crystal	symmetry	system	theory	remark	result
Nb3Ir4Zn	P4/mmm	Rh substituting for Ir (next to 4 Ir and 8 Nb), 1 in 16	r²SCAN	-	ΔE_sub 0.21 eV
InGa3Al2As6	P1	neutral arsenic self-interstitial, 24 atoms per supercell	LDA	doubtful	net spin magnetisation per cell 0.000 μB; maximum local spin moment 0.000 μB
Cs2PdTe2(010) slab	Immm	t_film = 12.3 Å	HSEsol+SOC	doubtful: it includes the strain energy of another functional's geometry	surface formation energy 0.34 J m-2
MgLaSn	P4/nmm	neutral antisite magnesium on the tin sublattice, 24 atoms per supercell	r²SCAN	-	N(E) within ~0.4 eV of EF 0.730 states/eV per atom
Mo3Cr(110) slab	P4/mmm	t_film = 8.7 Å	LDA	-	calculated band gap Eg 0.00 eV
SrV2O5	P21/m	rubidium on the strontium site, 1-in-4 replacement	r2SCAN+rVV10	doubtful	net spin magnetisation per cell 0.006 μB; maximum local spin moment 0.763 μB
Mg2PdSn2(001) slab	I41/amd	t_film = 9.8 Å	r²SCAN	-	surface formation energy 0.77 J m-2
KMg2Cd2As3(11-20) slab	R-3m	t_film = 11.0 Å	r2SCAN+D3(BJ)	-	calculated lowest direct bandgap 1.020 eV
Ta2AlC MAX phase	P63/mmc	(10-10) surface, 5.3 Å film	PBEsol	doubtful	N(E) within ~0.2 eV of EF 0.447 states/eV per atom
PrGeSi	Imma	-	HSE06	doubtful: the cells may differ in a second way, such as a distortion that only some of them made, so their differences needn't come from the stated change	magnetic moment 0.67 μB/atom
TaPd5Al	P4/mmm	neutral palladium monovacancy (12-fold site), 28-atom simulation cell, with respect to the elemental phases	PET-MAD-S 1.6 (machine-learned potential)	-	E_form 2.15 eV
MgPd6Ga8	R-3	(10-11) surface, 11.8 Å film	HSE06	-	E_vac − EF 4.46 eV